[PBEsol ΔSCF on r2SCAN+rVV10 geometries] (101)-oriented α-cristobalite SiO2 with a single-silanol surface concentration of 4.9 × 10¹⁴ cm⁻², surface O atom (bonded to H and Si, and to Ru of the adsorbate; donating an H bond to O; 0.1 Å below the adsorbate-free surface's top heavy atom) beside the adsorbed product of the step O-H* + Ru(EtCp)(dmpd) → O-Ru(dmpd)* + EtCpH (dmpd = 2,4-dimethylpentadienyl), coverage 0.61 per nm² (remark: its lab check passed, but had no case like this; the product may have lower forms): BE(O 1s) relative to E_vac of the surface prior to adsorption (single-line experimental calibration) = 538.89 eV, ΔBE(O 1s) vs. the substrate peak = 0.95 eV
[r2SCAN ΔSCF on r2SCAN+rVV10 geometries] clean (001)-oriented monoclinic HfO2 surface (remark: its lab check passed, but had no case like this; the surface is metastable, as it has a lower form): O 1s core-level binding energy of an interior atom about 5 Å below the surface (relative to vacuum, calibrated against one experimental peak) = 536.05 eV
[PBEsol ΔSCF on r2SCAN+rVV10 geometries] bare α-Al2O3(0001), surface O atom (bonded to H and 3 Al; donating an H bond to O; 0.1 Å below the adsorbate-free surface's top heavy atom) beside reacted CF3COOH (split into C2F3O2 (on Al) and H (on O)), coverage 0.73 per nm² (remark: its lab check passed, but had no case like this; other products may be lower): BE(O 1s) relative to E_vac of the surface prior to adsorption (single-line experimental calibration) = 537.59 eV, ΔBE(O 1s) vs. the substrate peak = 2.13 eV
[r2SCAN ΔSCF on r2SCAN+rVV10 geometries] Ru(0001) surface with a 1/4 ML p(2×2) oxygen adlayer in hcp hollow sites, surface O atom (bonded to Ru, and to B of the adsorbate; 0.9 Å above the adsorbate-free surface's top heavy atom) beside reacted BCl3 (split into BCl2 (on O and Ru) and Cl (on Ru)), coverage 0.99 per nm² (remark: its lab check passed, but had no case like this; other products may be lower): O 1s XPS peak position on a Fermi-referenced binding-energy scale calibrated with one measured line = 530.43 eV
[PBEsol ΔSCF on r2SCAN+rVV10 geometries] OH/H-terminated Si(100)-(2×1) (one of each per dimer, all OH on the same side of the dimer row), surface O atom (bonded to Si, and to Mo of the adsorbate; level with the adsorbate-free surface's top heavy atom) beside the adsorbed product of the step O-H* + MoO2Cl2 → O-MoO2Cl* + HCl, coverage 0.85 per nm² (remark: its lab check passed, but had no case like this; the product may have lower forms): BE(O 1s) relative to E_vac of the surface prior to adsorption (single-line experimental calibration) = 536.16 eV
[r2SCAN ΔSCF on r2SCAN+rVV10 geometries] amorphous InGaZnO4 with 6.9 OH per nm², surface O atom (bonded to H and Ga, and to Al of the adsorbate; donating an H bond to O; 0.1 Å above the adsorbate-free surface's top heavy atom) beside intact adsorbed AlMe3, coverage 0.86 per nm² (remark: its lab check passed, but had no case like this; one small patch, and a learned potential made the glass; the surface is metastable, as it has a lower form; at best metastable, as a reacted form is lower): BE(O 1s) relative to E_vac of the surface prior to adsorption (single-line experimental calibration) = 537.18 eV, ΔBE(O 1s) vs. the substrate peak = 2.63 eV, initial-state contribution to the O 1s core-level shift relative to the substrate peak = 1.17 eV, final-state contribution to the O 1s core-level shift relative to the substrate peak = 1.46 eV
[PBEsol ΔSCF on r2SCAN+rVV10 geometries] bare TiN(100), O atom (bonded to H and C, and to Ti of the surface; donating an H bond to N) of intact adsorbed BuOH, coverage 0.86 per nm² (remark: its lab check passed, but had no case like this; the hole is probably overscreened in this small cell): O 1s XPS peak position on a Fermi-referenced binding-energy scale calibrated with one measured line = 534.16 eV
[r2SCAN ΔSCF on HSE06 geometries] a-HfO2 on a-In3GaZn2O8, mean line of the regular O atoms inside the amorphous HfO2 in a stack (remark: one small model of the interface; includes this model's interface dipole): XPS binding energy of O 1s from the valence-band edge of amorphous In3GaZn2O8, with single-line calibration to experiment = 528.54 eV